* interstitial H near the interface of Si0.5Ge0.5 strained to Si(001), 0.0 Å into the Si from interface 1, bonded to 1 Ge + 1 Si at charge +1, bonded to 1 Si at charge -1: hybrid DFT (HSE06) (remark: one site in one model) net spin magnetic moment in charge state +1 0.00 μB, shortest interatomic distance from the H atom to a bonded neighbour, Si, charge state +1 1.556 Å, IAO partial charge on H (charge state +1) -0.12 e
* P_In defect near the interface between Al2O3 and In-terminated InP(001), 0.9 Å into the InP from interface 1, the upper cation-terminated (001) face of InP against Al2O3, at a site bonded to 3 O + 2 P: hybrid DFT (HSE06) (remark: one site in one model) net spin magnetic moment in charge state 0 0.00 μB, shortest interatomic distance from the P atom to a bonded neighbour, O, charge state 0 1.571 Å, IAO partial charge on P (charge state 0) 0.77 e
* N vacancy with added F near the interface of pseudomorphic Al0.25Ga0.75N on GaN(0001), 1.6 Å into the GaN from its (0001) gallium-face interface with Al0.25Ga0.75N (interface 1): hybrid DFT (HSE06) (remark: one site in one model) net spin magnetic moment in charge state +1 1 μB, shortest interatomic distance from the F atom to a bonded neighbour, Ga, charge state +1 2.049 Å, IAO partial charge on F (charge state +1) -0.43 e, Hirshfeld spin on the main spin-bearing atom, Ga, q = +1 0.34 μB
* Ag substituting for In in free-standing monolayer InSe: hybrid DFT (HSE06) (remark: such sites, shapes and spins missed their lab check) net magnetic moment from spin at q = 0 0.0 μB, nearest-neighbor distance of the Ag atom (to Se) in the 0 charge state 2.52 Å, atomic charge of Ag by Bader partitioning, total charge 0 0.27 e, net magnetic moment from spin at q = -1 1 μB, nearest-neighbor distance of the Ag atom (to Se) in the -1 charge state 2.64 Å, atomic charge of Ag by Bader partitioning, total charge -1 0.13 e
* Mn on Mo's site beside a vacancy of Se in free-standing monolayer 2H-MoSe2: hybrid DFT (HSE06) (remark: the spin is unsure; may be a broken-symmetry spin state; such sites, shapes and spins missed their lab check) net magnetic moment from spin at q = 0 1 μB
* an O vacancy with added 2 F near the interface of amorphous HfO2 on amorphous InGaZn4O7, 0.6 Å into the amorphous InGaZn4O7 from interface 1: hybrid DFT (HSE06) (remark: one site in one model) net spin magnetic moment in charge state 0 0.00 μB
* Se substituting for Ga in free-standing monolayer GaSe: hybrid DFT (HSE06) (remark: such sites, shapes and spins missed their lab check) net magnetic moment from spin at q = +1 0.0 μB, net magnetic moment from spin at q = 0 1 μB, net magnetic moment from spin at q = -1 0.0 μB, net magnetic moment from spin at q = -2 1 μB
* an O dangling bond (backed by two Al) with added H near the interface of amorphous Al2O3 on monolayer MoS2, 2.0 Å into the amorphous Al2O3 from interface 2: HSE06+D3(BJ) (remark: one site in one model) net spin magnetic moment in charge state 0 0.00 μB
* interstitial H near the interface of amorphous HfO2 on amorphous In2O3, 6.8 Å into the amorphous In2O3 from interface 2, bonded to 1 O at charge +1, bonded to 2 In at charge -1: hybrid DFT (HSE06) (remark: one site in one model; its depth differs with its charge) net spin magnetic moment in charge state -1 0.00 μB, shortest interatomic distance from the H atom to a bonded neighbour, In, charge state -1 1.787 Å, IAO partial charge on H (charge state -1) -0.17 e
* H interstitial near the Si3N4–Si(001) interface, 0.5 Å into the Si from interface 1, bonded to 1 N at charge +1, bonded to 2 Si at charge -1: hybrid DFT (HSE06) (remark: one site in one model; the H stays a proton, with its electrons on the stack's own atoms) net spin magnetic moment in charge state 0 1 μB, shortest interatomic distance from the H atom to a bonded neighbour, N, charge state 0 1.011 Å, IAO partial charge on H (charge state 0) 0.31 e, Hirshfeld spin on the main spin-bearing atom, Si, q = 0 0.39 μB
* interstitial H near the orthorhombic Hf0.5Zr0.5O2(100)/amorphous SiO2 interface, host a-SiO2, depth from interface 1: 0.9 Å, bonded neighbors: 1 O at q = +1, 1 Si at q = -1: hybrid DFT (HSE06) (remark: one site in one model) net spin magnetic moment in charge state +1 0.00 μB, shortest interatomic distance from the H atom to a bonded neighbour, O, charge state +1 0.965 Å, IAO partial charge on H (charge state +1) 0.42 e
* interstitial tungsten atom inside an isolated WS2 monolayer (2H polytype) with both in-plane lattice constants expanded by 4%: hybrid DFT (HSE06) (remark: such sites, shapes and spins missed their lab check) net magnetic moment from spin at q = +1 1 μB, net magnetic moment from spin at q = 0 0.0 μB
* an O vacancy with added N near the interface of amorphous HfO2 on amorphous InGa3Zn2O8, 1.0 Å into the amorphous HfO2 from interface 1: hybrid DFT (HSE06) (remark: one site in one model) net spin magnetic moment in charge state +4 1 μB, shortest interatomic distance from the N atom to a bonded neighbour, O, charge state +4 1.303 Å, IAO partial charge on N (charge state +4) 0.10 e, Hirshfeld spin on the main spin-bearing atom, N, q = +4 0.49 μB
* interstitial H near the interface of SiO2 on the polar faces of 4H-SiC, 1.5 Å into the amorphous SiO2 from interface 2, the C face, (000-1), of 4H-SiC against SiO2, bonded to 2 O at charge +1, bonded to 1 O at charge -1: hybrid DFT (HSE06) (remark: one site in one model; the H stays a proton, with its electrons on the stack's own atoms; its depth differs with its charge) net spin magnetic moment in charge state -1 0.00 μB, shortest interatomic distance from the H atom to a bonded neighbour, O, charge state -1 0.956 Å, IAO partial charge on H (charge state -1) 0.39 e
* Zr interstitial impurity inside a free-standing octahedral (1T) ZrSe2 monolayer: hybrid DFT (HSE06) (remark: the same atoms are lower as another defect; such sites, shapes and spins missed their lab check) net magnetic moment from spin at q = +2 0.0 μB
* a Ga dangling bond (backed by three N) with added H near the interface of SiO2 on the polar faces of GaN, 0.7 Å into the GaN from interface 1, the Ga face, (0001), of GaN against SiO2: hybrid DFT (HSE06) (remark: one site in one model; the passivant doesn't stay bonded at the defect; the defect moves or rebonds away from this site) net spin magnetic moment in charge state +1 1 μB, Hirshfeld spin on the main spin-bearing atom, Ga, q = +1 0.44 μB
* near-interface H interstitial at coherently strained Al0.25Ga0.75As on GaAs(001), 5.6 Å into the Al0.25Ga0.75As from interface 1, bonded to 1 As + 1 Ga at charge +1, bonded to 1 Al at charge -1: hybrid DFT (HSE06) (remark: one site in one model) net spin magnetic moment in charge state -1 0.00 μB, shortest interatomic distance from the H atom to a bonded neighbour, Al, charge state -1 1.701 Å, IAO partial charge on H (charge state -1) -0.25 e
* Se vacancy near the interface of h-BN on monolayer WSe2, 1.6 Å deep in single-layer WSe2 (interface 2), W-coordinated site, CN = 3: HSE06+D3(BJ) (remark: one site in one model) net spin magnetic moment in charge state -1 1 μB, shortest W···W separation across the vacancy, charge state -1 3.03 Å, Hirshfeld spin on the main spin-bearing atom, W, q = -1 0.51 μB
* a Si dangling bond (backed by two Si and one O) near the interface of SiO2 on Si(001) under 1.5% biaxial tension, 0.8 Å into the Si from interface 2: hybrid DFT (HSE06) (remark: one site in one model) net spin magnetic moment in charge state -1 0.00 μB, shortest interatomic distance from the Si atom to a bonded neighbour, O, charge state -1 1.681 Å, IAO partial charge on Si (charge state -1) 0.28 e
* an O vacancy with added F near the interface of amorphous HfO2 on amorphous In3GaZn2O8, 6.4 Å into the amorphous In3GaZn2O8 from interface 1: hybrid DFT (HSE06) (remark: one site in one model) net spin magnetic moment in charge state +1 0.00 μB, shortest interatomic distance from the F atom to a bonded neighbour, Ga, charge state +1 1.959 Å, IAO partial charge on F (charge state +1) -0.51 e
* In on N's site in free-standing monolayer h-BN: hybrid DFT (HSE06) (remark: such sites, shapes and spins missed their lab check) net magnetic moment from spin at q = +1 1 μB, nearest-neighbor distance of the In atom (to B) in the +1 charge state 2.60 Å, atomic charge of In by Bader partitioning, total charge +1 0.59 e, net magnetic moment from spin at q = 0 0.0 μB, nearest-neighbor distance of the In atom (to B) in the 0 charge state 2.49 Å, atomic charge of In by Bader partitioning, total charge 0 0.38 e
* N≡Ge3 in place of •Ge≡Ge3 near the (001) Ge/Al2O3 interface, at a depth of 0.3 Å in Ge, measured from interface 1 between its upper (001) face and Al2O3: hybrid DFT (HSE06) (remark: one site in one model) net spin magnetic moment in charge state -2 0.00 μB, shortest interatomic distance from the N atom to a bonded neighbour, Ge, charge state -2 1.889 Å, IAO partial charge on N (charge state -2) -0.84 e
* Co on Hf's site in free-standing monolayer 1T-HfS2: hybrid DFT (HSE06) (remark: such sites, shapes and spins missed their lab check) net magnetic moment from spin at q = +2 1 μB, nearest-neighbor distance of the Co atom (to S) in the +2 charge state 2.28 Å, atomic charge of Co by Bader partitioning, total charge +2 0.93 e, net magnetic moment from spin at q = +1 2 μB, nearest-neighbor distance of the Co atom (to S) in the +1 charge state 2.22 Å, atomic charge of Co by Bader partitioning, total charge +1 0.96 e
* vacant O site with hydrogen introduced, located close to where amorphous Al2O3 meets the (001) face of bixbyite In2O3, 1.9 Å from interface 1 on the amorphous Al2O3 side: hybrid DFT (HSE06) (remark: one site in one model) net spin magnetic moment in charge state +1 0.00 μB, shortest interatomic distance from the H atom to a bonded neighbour, Al, charge state +1 1.644 Å, IAO partial charge on H (charge state +1) -0.25 e
* As dangling bond (backed by one As, one Ga and one In) with added F near the interface of Al2O3 on As-terminated In0.5Ga0.5As(001), 1.3 Å deep in In0.5Ga0.5As, measured from interface 2, its As-terminated (001) bottom face adjoining Al2O3: hybrid DFT (HSE06) (remark: one site in one model) net spin magnetic moment in charge state 0 0.00 μB, shortest interatomic distance from the F atom to a bonded neighbour, As, charge state 0 1.797 Å, IAO partial charge on F (charge state 0) -0.49 e
* V_O–H complex near the a-Al2O3/a-InGa3Zn2O8 interface, 1.2 Å from interface 1 on the amorphous Al2O3 side: hybrid DFT (HSE06) (remark: one site in one model) net spin magnetic moment in charge state -1 0.00 μB, shortest interatomic distance from the H atom to a bonded neighbour, Al, charge state -1 1.565 Å, IAO partial charge on H (charge state -1) -0.26 e
* Sn substituting for O in free-standing monolayer SnO: hybrid DFT (HSE06) (remark: the same atoms are lower as another defect; such sites, shapes and spins missed their lab check) net magnetic moment from spin at q = +2 2 μB, net magnetic moment from spin at q = +1 1 μB, net magnetic moment from spin at q = 0 0.0 μB, net magnetic moment from spin at q = -1 1 μB, net magnetic moment from spin at q = -2 0.0 μB
* V_O–N complex near the a-SiO2/a-InGaZnO4 interface, 0.7 Å from interface 2 on the amorphous InGaZnO4 side: hybrid DFT (HSE06) (remark: one site in one model; its depth differs with its charge) net spin magnetic moment in charge state +3 0.00 μB, shortest interatomic distance from the N atom to a bonded neighbour, O, charge state +3 1.203 Å, IAO partial charge on N (charge state +3) -0.08 e
* interstitial H near the SiO2/Si0.75Ge0.25(110) interface, with the Si0.75Ge0.25 strained to Si, Si0.75Ge0.25 side of interface 2, 0.1 Å in, coordinated by 2 Si when charged +1 and by 1 Si when charged -1: hybrid DFT (HSE06) (remark: one site in one model) net spin magnetic moment in charge state 0 1 μB, shortest interatomic distance from the H atom to a bonded neighbour, Si, charge state 0 1.499 Å, IAO partial charge on H (charge state 0) -0.14 e, Hirshfeld spin on the main spin-bearing atom, Si, q = 0 0.34 μB
* atomic helium (one atom) on a freestanding monolayer h-BN nanosheet with a single B-site vacancy, at the transition state for permeation: RPBE-D3(0) on r²SCAN+rVV10 geometries total spin magnetic moment 1 μB, size of the largest atomic moment that opposes the main one (in its PAW sphere) 0.61 μB, size of the largest atomic moment (in its PAW sphere) 0.62 μB
* vacant Si site near the boundary between HfO2 and a Si(001) substrate, site coordinated to 4 Si in the Si layer, 8.5 Å below its upper (001) interface with HfO2 (interface 1): hybrid DFT (HSE06) (remark: one site in one model; the defect moves or rebonds away from this site) net spin magnetic moment in charge state -1 1 μB, shortest Si···Si separation across the vacancy, charge state -1 2.42 Å, Hirshfeld spin on the main spin-bearing atom, Si, q = -1 0.45 μB
* interstitial hydrogen near the 4H-SiC(0001)/Al2O3 interface, 2.0 Å into the amorphous Al2O3 from interface 1, the Si face, (0001), of 4H-SiC against Al2O3, bonded to 1 O at charge +1, bonded to 2 Al at charge -1: hybrid DFT (HSE06) (remark: one site in one model) net spin magnetic moment in charge state +1 0.00 μB, shortest interatomic distance from the H atom to a bonded neighbour, O, charge state +1 0.988 Å, IAO partial charge on H (charge state +1) 0.38 e